Calculated properties

Task: estimate the r²SCAN ΔSCF on r²SCAN+rVV10 geometries result for a surface Zr atom (bonded to 6 O, and to O of the adsorbate; 1.8 Å below the adsorbate-free surface's top heavy atom) beside the adsorbed product of the step OH* + MeSO3H → O3SMe* + H2O on hydroxylated m-ZrO2(-111) slab with 4.5 bridge-bonded OH per nm² of surface (at a coverage of 0.75/nm²) (remark: its lab check passed, but had no case like this; the product may have lower forms; less sure for a transition metal in a compound).
Answer: core-level Zr 3d5/2 binding-energy shift (relative to the substrate's own line) 0.23 eV, initial-state part of the Zr 3d5/2 shift (relative to the substrate's own line) 0.16 eV and final-state (screening) part of the Zr 3d5/2 shift (relative to the substrate's own line) 0.07 eV

Q: What does r²SCAN+rVV10//rev-vdW-DF2 give for the loss of one CH3CH(CH2)CH3 ligand from Al(CH3CH(CH2)CH3)3F* to form Al(CH3CH(CH2)CH3)2F* + CH3CH(CH2)CH3* on the Al-terminated Al3Ta(110) facet (remark: this method puts whole depositions too far uphill)?
A: The reaction energy (each species adsorbed separately) is -0.44 eV.

Q: What does TASK on r²SCAN+rVV10 geometries give for a parallel-plate capacitor of wurtzite-type Al0.67Sc0.33N(0001) with both Pt(111) plates grounded (8 cation planes thick, ordered alloy with zigzag chains of the rarer cation, fcc Pt strained to fit the film, abrupt single-domain model, with Mg in place of all the outermost cations at its top interface, polarized away from the top interface) (remark: not checked against measurements)?
A: The out-of-plane electric field in the film (negative if it opposes the polarization) is -0.6 MV/cm.

Task: estimate the r2SCAN result for a Zn atom (bonded to 4 O; 3.46 Å from the defect) at an O vacancy (charge 0; the missing O was bonded to 1 Ga and 3 Zn; nearest metals Zn at 1.5 Å, Ga at 1.7 Å, Zn at 2.0 Å, Zn at 3.1 Å and Zn at 3.2 Å) in amorphous Ga-Zn-O with Ga:Zn = 1:2 (remark: not checked against measurements; a learned potential made the glass; with the core hole its sign may differ).
Answer: initial-state Zn 1s binding-energy shift (relative to its element's mean in the defect-free film) -0.46 eV and initial-state Zn 1s binding-energy shift (relative to the same atom without the defect) -0.32 eV